3C-SiC in #216, biaxially strained by +3% in the (110) plane by PBE+D4 → strain energy E$_s$ 30.93 meV atom⁻¹, half-trace of the in-plane stress tensor (compression negative) 15.31 GPa
Pt4Ni2Ge3 in Amm2, -0.5% uniaxial strain along [001] by PET-OMat-S (machine-learned potential) → strain energy E$_s$ 0.111 meV atom⁻¹, longitudinal stress in uniaxial tension (+) or compression (−) -0.412 GPa
BiCl$_3$, two-dimensional crystal, in-plane ε$_{xx}$ = ε$_{yy}$ = +1.2% by PBEsol+D3 → strain energy E$_s$ -0.300 meV atom⁻¹, mean in-plane 2D stress (positive = tensile) 0.184 N/m
Sc₈InGaAl₂N₁₂ in P1̄, -4.5% biaxial strain parallel to (001), zero out-of-plane strain by PET-OMat-S (machine-learned potential) → strain energy E$_s$ 77.72 meV atom⁻¹, half-trace of the in-plane stress tensor (compression negative) -27.75 GPa
rhombohedral BaTiO$_3$ in #160, biaxially strained by +1.6% in the (10$\bar{1}$0) plane by rigid-ion Morse (force field) (remark: doubtful) → strain energy E$_s$ 6.122 meV atom⁻¹, half-trace of the in-plane stress tensor (compression negative) 4.730 GPa
Al$_3$PAsSb in #156, biaxially strained by -1.5% in the (0001) plane by DFT (LDA) → strain energy E$_s$ 5.159 meV atom⁻¹, half-trace of the in-plane stress tensor (compression negative) -2.372 GPa
tetragonal PbTiO$_3$, biaxially strained by -2.4% in the (100) plane by DFT-PBE → strain energy E$_s$ 6.551 meV atom⁻¹, half-trace of the in-plane stress tensor (compression negative) -2.976 GPa
ordered Sb$_2$S$_{1.5}$Te$_{1.5}$ in #12, biaxially strained by +0.75% in the (100) plane by PBE+D3(BJ) → strain energy E$_s$ 0.727 meV atom⁻¹, half-trace of the in-plane stress tensor (compression negative) 0.568 GPa